Ni(111) + adatom, reaction Ni* + Htfac(g) → Ni(tfac)* + 0.5 H2(g) (tfac = trifluoroacetylacetonate) at the added Ni atom (originally bonded to 3 Ni), 1.30 nm² cell | rev-vdW-DF2//r2SCAN+rVV10 (remark: not checked against measurements) | reaction energy of ligand uptake: -1.36 eV
5-coordinated surface site of GaF3 (01-12), reaction Ga(acnac)2* + F* + Hacnac(g) → Ga(acnac)3* + HF(g) (acnac = 4-iminopent-2-en-2-olate) at a top Ga atom (originally bonded to 5 F), 2.01 nm² cell | r2SCAN+rVV10 (remark: not checked against measurements; a state may be metastable) | reaction energy of ligand uptake: 0.48 eV
CuCl (110) surface, reaction Cu* + CO(g) → Cu(CO)* at a top Cu atom (originally bonded to 3 Cl), 1.60 nm² cell | r2SCAN+rVV10 (remark: not checked against measurements; the whole slab distorted, so it may not be the real surface) | reaction energy of ligand uptake: -1.10 eV
LiF (100) surface, reaction Li* + F* + H2O(g) → Li(OH)* + HF(g) at a top Li atom (originally bonded to 5 F), 1.18 nm² cell | RPBE//r2SCAN+rVV10 (remark: not checked against measurements) | reaction energy of ligand uptake: 1.07 eV
GaN(0001) with three F for every four top Ga atoms, reaction Ga(OCH3)* + F* + CH3OH(g) → Ga(OCH3)2* + HF(g) at a top Ga atom (originally bonded to 3 N and 3 F), 1.40 nm² cell | rev-vdW-DF2//r2SCAN+rVV10 (remark: not checked against measurements; the polar slab has an unscreened field) | reaction energy of ligand uptake: -0.21 eV
bare anatase TiO2(101) surface, reaction Ti(CH3COO)2* + CH3COOH(g) → Ti(CH3COO)3* + H* (on O) at a top Ti atom (originally bonded to 5 O), 1.55 nm² cell | HSE06-D3(BJ)//r2SCAN+rVV10 (remark: not checked against measurements; a state may be metastable) | reaction energy of ligand uptake: -0.94 eV
NiF2 (110) surface, reaction Ni(NMe2)* + F* + Ga(NMe2)3(g) → Ni(NMe2)2* + GaF(NMe2)2(g) at a top Ni atom (originally bonded to 5 F), 1.20 nm² cell | rev-vdW-DF2//r2SCAN+rVV10 (remark: not checked against measurements; its electronic state is in doubt) | reaction energy of ligand uptake: 0.25 eV
fluorinated monoclinic HfO2(-111), with 18.3 F per nm², reaction Hf(NH2)3* + F* + NH3(g) → Hf(NH2)4* + HF(g) at a top Hf atom (originally bonded to 6 F; already out on the surface, 6.3 Å from its lattice site), in a rebuilt form of the surface, 1.31 nm² cell | ωB97M-V//r2SCAN+rVV10 (remark: not checked against measurements; the surface has many rebuilt forms, and lower ones may exist; the surface is metastable, as it has a lower form) | reaction energy of ligand uptake: 1.00 eV